First-principles data

According to LAK on r2SCAN geometries, an O atom (neighbours Ga at 1.79 Å (which has 4 O), Zn at 1.98 Å (3 O), In at 2.11 Å (6 O); 3.61 Å from the defect) at an O vacancy holding one H (charge -1; as H on metal; the missing O was bonded to 1 In, 1 Ga and 2 Zn; nearest metals Ga at 2.0 Å, In at 2.1 Å, Zn at 2.3 Å, Zn at 2.4 Å and In at 3.6 Å) in amorphous InGaZnO4 (a-InGaZnO4) (remark: such values missed their lab check; a learned potential made the glass; it may ionize in a larger cell; metals trap two of the electrons, and in HSE06 such forms are almost never as stable as charge +1) has a ¹⁷O C_Q of 4.19 MHz and an electric-field-gradient (EFG) asymmetry η of 0.83.